Calculated properties

| Compound | Symmetry | System | Method | Calculated smallest direct gap [eV] | Energy relative to the unstrained cell [meV/atom] | Uniaxial stress, positive in tension [GPa] |
|---|---|---|---|---|---|---|
| Na₂CuAs | Cmcm | uniaxially strained by +1% along [001] | r2SCANh | 1.461 | 0.324 | 0.494 |